Calculated properties

Q: What does PET-OMat-S+D3(BJ) (machine-learned potential) give for HfTiSi2O8 (I-4m2)?
A: The volume per atom is 10.3 Å³ per atom.

Q: What does MACE-MPA-0 (machine-learned potential) give for Al2BPAs2 (P3m1) (biaxial ε∥ = +0.5%, (0001) plane)?
A: The volume per atom is 19.6 Å³ per atom.

Q: What does MS2 give for YZnGa (P63mc) (at 8 GPa)?
A: The volume per atom is 18.1 Å³ per atom.

Q: What does PBEsol give for ZrZnIn2 (P4/mmm)?
A: The volume per atom is 19.5 Å³ per atom.

Task: estimate the rVV10 result for TaNbO2Br4I2 (Cm) (+0.8% strain applied along the [001] axis).
Answer: volume per atom 28.1 Å³ per atom

Q: What does HSE06 give for TaNbW8Mo2 (P-1)?
A: The volume per atom is 16.0 Å³ per atom.

Task: estimate the r²SCAN result for Ca4As2ClBr (P2/m).
Answer: volume per atom 27.5 Å³ per atom

Task: estimate the rev-vdW-DF2 result for GaAlSeS (P3m1) (biaxial ε∥ = -1%, (0001) plane).
Answer: volume per atom 23.1 Å³ per atom